Calculated properties

Task: estimate the PW91 result for KLaSn2O6 (space group P4/mmm, #123) (at 7.5 GPa).
Answer: calculated band gap 1.7 eV